| crystal | space group | functional | Ga quadrupolar coupling magnitude [MHz] | frequency of the uppermost Ga NQR line [MHz] |
|---|---|---|---|---|
| Br5 Ga1 Rb4 | I4, No. 79 | r²SCAN+rVV10 | 20.5 | 10.3 |